Calculated properties

With r²SCAN, we obtain for ordered CsGa0.5Al0.5Se2 (No. 5) an E_form of -1.28 eV atom⁻¹.